Computed values

## bixbyite indium oxide [Ia$\bar{3}$, #206], Y atom occupying an In lattice site (Y$_{\mathrm{In}}$), charge +1, spin 1/2, on the In site with 6 O at a mean 2.19 Å, about C2 symmetry, nucleus: In with 6 O at 2.16 to 2.24 Å, 2.24 Å from the atom with the most spin, mean of 2 alike
PBEsol on HSE06 geometries results
remark: the isotropic part lacks core polarization
¹¹⁵In isotropic hyperfine constant: -48.0 MHz
¹¹⁵In anisotropic HF coupling A$_{aniso}$ (A∥ = A$_{iso}$ + 2A_aniso): -0.91 MHz

## InGaZnO4 [P2/m], Li on Zn's site, Ga and Zn ordered in rows, charge +1, spin 1, about C1 symmetry, nucleus: In with 6 O at 2.15 to 2.26 Å, 3.09 Å from the atom with the most spin
DD-PBE0 on HSE06 geometries results
remark: the isotropic part lacks core polarization
¹¹⁵In isotropic hyperfine constant: -18.5 MHz
¹¹⁵In anisotropic HF coupling A$_{aniso}$ (A∥ = A$_{iso}$ + 2A_aniso): -0.39 MHz

## zinc-blende InP [F-43m], interstitial P, charge +2, spin 1/2, about C3v symmetry, nucleus: In with 5 P at 2.50 to 2.91 Å, 2.91 Å from the atom with the most spin, mean of 3 alike
DFT-HSE06 results
remark: this charge is never the stable one; the isotropic part lacks core polarization
¹¹⁵In isotropic hyperfine constant: 85.6 MHz
¹¹⁵In anisotropic HF coupling A$_{aniso}$ (A∥ = A$_{iso}$ + 2A_aniso): -1.58 MHz